{"formula": "H/Si(111) at a coverage of one H on every top-layer Si atom", "case": "etch step (*Si)3Si• + HBr(g) → (*Si)3SiBr + H(g) (the dangling bond taking Br from HBr), 1.15 nm² surface cell", "xc": "r²SCAN+rVV10", "Si-Br distance at the transition state (a bond that the reaction forms) [Å]": 2.37, "bromine–hydrogen separation in the transition state for the bond that breaks [angstrom]": 1.89, "TS imag. freq. (lower limit) [1/cm]": 362}
{"formula": "α-quartz SiO2(0001) with 9.7 geminal silanols per nm²", "case": "etch step (*O)2SiF2 + HBr(g) → (*O)SiBrF2 + *OH (HBr breaking the Si-O back bond), 1.44 nm² cell", "xc": "r²SCAN+rVV10", "Si-Br distance at the transition state (a bond that the reaction forms) [Å]": 2.40, "O-H distance at the transition state (a bond that the reaction forms) [Å]": 0.98, "bromine–hydrogen separation in the transition state for the bond that breaks [angstrom]": 2.25, "silicon–oxygen separation in the transition state for the bond that breaks [angstrom]": 1.93}
{"formula": "Si0.5Ge0.5(100) with Si–OH and Ge–H on every dimer, alternating between the two sides of the row", "case": "etch step (*Ge)(*GeH)(*Si)Si(OH) + HBr(g) → (*Ge)(*GeH)(*Si)SiBr + H2O(g) (HBr replacing OH), central Si, starting bonds to O/Si/Ge/Ge = 1.66/2.36/2.40/2.47 Å, dissociation of the 1.66 Å bond, 1.22 nm² per cell", "xc": "r²SCAN+rVV10", "remark": "one random arrangement of the alloy", "Si-Br distance at the transition state (a bond that the reaction forms) [Å]": 2.76, "O-H distance at the transition state (a bond that the reaction forms) [Å]": 0.99, "bromine–hydrogen separation in the transition state for the bond that breaks [angstrom]": 2.19, "silicon–oxygen separation in the transition state for the bond that breaks [angstrom]": 1.95}
{"formula": "β-phase Si3N4(0001) with mixed surface termination, 6.0 NH2 plus 6.0 NH per nm²", "case": "etch step (*N)2(*NH)Si(NH2) + HBr(g) → (*N)2(*NH)SiBr + NH3(g) (HBr replacing NH2), 1.50 nm² surface cell", "xc": "r²SCAN+rVV10", "remark": "the saddle covers only a later part of the step", "Si-Br separation at the saddle point (bond formed in the reaction) [angstrom]": 2.85, "N-H separation at the saddle point (bond formed in the reaction) [angstrom]": 1.02, "bromine-hydrogen distance in the transition-state geometry, for the bond that breaks [angstrom]": 2.65, "silicon-nitrogen distance in the transition-state geometry, for the bond that breaks [angstrom]": 2.73, "lower-bound estimate of the imaginary harmonic frequency at the transition state [1/cm]": 176}